According to HSE12s, AuCuTlRbI4 in C2 (-0.5% [100] uniaxial strain) (remark: doubtful: the k-points may have missed a band edge, or a crossing of bands) has a computed energy gap of 3.85 eV.

At the HISS level, tetragonal rutile tin(IV) oxide (under biaxial strain of +3.6% in the (110) plane) shows a computed smallest direct gap of 3.206 eV. Experiment gives unstrained SnO2 (tetragonal, P42/mnm) a band gap of 3.6 eV.